Simulation summary

We ran HSE06 on Li substituting for Ga in GaN (net spin 1 μB at charge -1 and 0 μB at charge -2) and found that its charge-state transition level (−/2−) referenced to the VBM is 1.17 eV and its charge-state transition level (−/2−) under the CBM is 2.05 eV.

When hafnium adatom on a free-standing trigonal-prismatic (2H) MoTe2 monolayer is calculated with HSE06 (remark: the same atoms are lower as another defect; such values missed their lab check), the charge-state transition level (+/0) referenced to the VBM is 0.89 eV, the donor ionization energy (+/0) is 0.68 eV and the ε(+1/0) vs. vacuum is -4.33 eV.

When Pd substituting for Ge in GeSi3 [P-4m2, No. 115] (an ordered alloy) is calculated with DD-RSH-CAM (remark: less sure for a partly filled d or f shell; a charge may not be stable; this method missed its lab check), the acceptor ionization energy (0/−) is 0.84 eV and the charge-state transition level (0/−) under the CBM is 0.05 eV.

We ran r2SCAN on interstitial Mo in 4H-SiC [P63mc] (net spin 3 μB at charge +3 and 2 μB at charge +2) (remark: the spin is unsure; this method missed its lab check) and found that its charge-state transition level (3+/2+) referenced to the VBM is 0.06 eV and its charge-state transition level (3+/2+) under the CBM is 2.55 eV.